DFT results

hexagonal Ga2Ni4ErLa in P-6m2 | PBEsol | density 8.419 g/cm³ | mean distance to the nearest neighbour 2.504 Å | lattice constant a 4.119 Å | lattice constant c 9.135 Å | mean distance from the Er site to its 14 nearest neighbours 3.021 Å
monoclinic In2Sb2S3Te3 in P2/m | r²SCAN+D3(BJ) | density 5.768 g/cm³ | mean distance to the nearest neighbour 2.712 Å | lattice constant a 6.848 Å | lattice constant b 4.043 Å | lattice constant c 10.04 Å | β of the conventional cell 99.48 °